Computed values

We ran r2SCAN+rVV10 on C₆H₆ONBr (space group P2₁) and found that its me* along a is 4.9 m_e, its effective mass of electrons along the crystallographic b axis is 13 m_e and its effective electron mass in the c direction is 27 m_e.
When Sr₂Cu₂TeO₆Br₂ (space group P2₁/c) is calculated with r2SCAN meta-GGA, the effective mass of electrons along the crystallographic b axis is 2.8 m_e and the effective electron mass in the c direction is 27 m_e.
We ran r2SCAN+U on RbNiCl3 (space group P63/mmc) and found that its me* (∥ ab) is 8.7 m_e and its effective electron mass in the c direction is 31 m_e.
We ran r2SCAN+U on Sr₂Ti₂O₅ (space group Cc) and found that its effective mass of electrons along the crystallographic b axis is 0.63 m_e, its conduction-band effective mass at 3° from the c axis is 0.88 m_e and its effective mass of conduction electrons along a direction inclined 3° to the reciprocal lattice vector a* is 3.5 m_e.
We ran r2SCAN+rVV10 on C₁₄H₉Cu₂N₅S₂ (space group P1̄) and found that its electron effective mass at 17° from [111̄] is 5.3 m_e, its electron effective mass at 18° from [11̄0] is 18 m_e and its electron effective mass at 15° from [111] is 31 m_e.
We ran r2SCAN+rVV10 on Ra3TeSe2 (space group P-3m1) and found that its me* (∥ ab) is 0.42 m_e and its effective electron mass in the c direction is 0.43 m_e.
We ran r2SCAN+rVV10 on ordered AgI₀.₅Br₀.₂₅Cl₀.₂₅ (space group I4̄2m) and found that its me* (∥ ab) is 0.21 m_e and its effective electron mass in the c direction is 0.22 m_e.
We ran r2SCAN+rVV10 on Na₂USe₄ (space group Cmmm) and found that its effective electron mass in the c direction is 1.1 m_e.
We ran r2SCAN meta-GGA on Ba2P6O17 (space group P21/c) and found that its effective electron mass at 8° to the a direction is 0.63 m_e and its electron mass transverse to that direction is 0.57 m_e.
We ran r2SCAN+U on Ca2CoTeO6 (space group P21/c) and found that its effective mass of electrons along the crystallographic b axis is 0.49 m_e, its conduction-band effective mass at 16° from the c axis is 0.58 m_e and its effective mass of conduction electrons along a direction inclined 16° to the reciprocal lattice vector a* is 0.59 m_e.
When Na₂Mg₂FeH₈ (space group Pbam) is calculated with r2SCAN meta-GGA, the effective electron mass in the c direction is 0.63 m_e, the me* along a is 0.92 m_e and the effective mass of electrons along the crystallographic b axis is 8.0 m_e.
When AgPdF₄ (space group C2/m) is calculated with r2SCAN meta-GGA, the effective mass of electrons along the crystallographic b axis is 1.6 m_e, the electron effective mass at 2° from c* is 2.3 m_e and the effective electron mass at 2° to the a direction is 2.9 m_e.
We ran r2SCAN+rVV10 on Tl2IBr3 (space group Ibam) and found that its effective mass of electrons along the crystallographic b axis is 0.39 m_e, its me* along a is 6.7 m_e and its effective electron mass in the c direction is 7.5 m_e.
When Sr₆BiSb₂P (space group P2₁/c) is calculated with r2SCAN+rVV10, the electron effective mass at 2° from [101̄] is 0.20 m_e, the effective mass of electrons along the crystallographic b axis is 0.21 m_e and the effective mass of conduction electrons along a direction inclined 22° to the reciprocal lattice vector a* is 0.23 m_e.
We ran r2SCAN meta-GGA on Nd₂SnS₅ (space group Pbam) and found that its effective electron mass in the c direction is 0.20 m_e, its effective mass of electrons along the crystallographic b axis is 0.20 m_e and its me* along a is 0.27 m_e.
We ran r2SCAN+rVV10 on C16H10Cl4O6Zn (space group P-1) and found that its electron effective mass at 6° from [11̄0] is 3.4 m_e and its effective electron mass at 25° to the a direction is 7.9 m_e.
We ran r2SCAN meta-GGA on BaPr₂FeS₅ (space group I4/mcm) and found that its me* (∥ ab) is 11 m_e and its effective electron mass in the c direction is 2.2 m_e.
We ran r2SCAN meta-GGA on Sr2ZnO3 (space group Immm) and found that its me* along a is 0.47 m_e, its effective mass of electrons along the crystallographic b axis is 0.54 m_e and its effective electron mass in the c direction is 0.67 m_e.
We ran r2SCAN+rVV10 on RaSrSiS₄ (space group P2₁/m) and found that its conduction-band effective mass at 6° from the c axis is 0.55 m_e, its effective mass of conduction electrons along a direction inclined 6° to the reciprocal lattice vector a* is 1.2 m_e and its effective mass of electrons along the crystallographic b axis is 2.1 m_e.
We ran r2SCAN+rVV10 on MoO₂F₂ (space group Pmc2₁) and found that its effective electron mass in the c direction is 0.57 m_e and its effective mass of electrons along the crystallographic b axis is 2.0 m_e.
When FePdTeO6 (space group P42nm) is calculated with r2SCAN+U, the me* (∥ ab) is 1.2 m_e and the effective electron mass in the c direction is 6.7 m_e.
When Ba₃CrO₅ (space group I4/mcm) is calculated with r2SCAN+U, the me* (∥ ab) is 1.8 m_e and the effective electron mass in the c direction is 0.82 m_e.
When LiAgSrCl₄ (space group Imma) is calculated with r2SCAN+rVV10, the effective mass of electrons along the crystallographic b axis is 0.37 m_e, the effective electron mass in the c direction is 0.57 m_e and the me* along a is 0.63 m_e.
We ran r2SCAN+rVV10 on C₈H₁₈N₃S₃V (space group P2₁) and found that its effective mass of electrons along the crystallographic b axis is 9.4 m_e and its electron effective mass at 12° from c* is 16 m_e.
We ran r2SCAN meta-GGA on NaLiPtF6 (space group P-31c) and found that its me* (∥ ab) is 23 m_e and its effective electron mass in the c direction is 5.6 m_e.
We ran r2SCAN+U on Sr3LaCr2Mo2O12 (space group Pm) and found that its electron effective mass at 9° from [101] is 0.74 m_e, its effective mass of electrons along the crystallographic b axis is 0.81 m_e and its electron effective mass at 9° from [101̄] is 1.1 m_e.
We ran r2SCAN+U+rVV10 on Mg₂VI₆ (space group P3̄1m) and found that its me* (∥ ab) is 4.8 m_e and its effective electron mass in the c direction is 3.4 m_e.
When C₁₂H₁₃F₃N₂O₄ (space group P2₁) is calculated with r2SCAN+rVV10, the effective mass of electrons along the crystallographic b axis is 4.0 m_e and the me* along a is 7.4 m_e.
When Cs₂Li₂NpS₄ (space group C2/m) is calculated with r2SCAN+rVV10, the effective mass of electrons along the crystallographic b axis is 3.0 m_e.
When Rb₂W₂O₃(O₂)₄·3H₂O (space group P1̄) is calculated with r2SCAN meta-GGA, the electron effective mass at 7° from [111̄] is 21 m_e.
When NaTbSi₂O₆ (space group P1̄) is calculated with r2SCAN meta-GGA, the electron effective mass at 21° from [11̄1̄] is 0.55 m_e, the electron effective mass at 16° from [111̄] is 0.56 m_e and the electron effective mass at 25° from [101] is 0.58 m_e.
When MoTe₄Br (space group P1̄) is calculated with r2SCAN+rVV10, the electron effective mass at 6° from c* is 0.25 m_e, the electron effective mass me* (19° off the b-axis) is 0.89 m_e and the effective electron mass at 6° to the a direction is 1.1 m_e.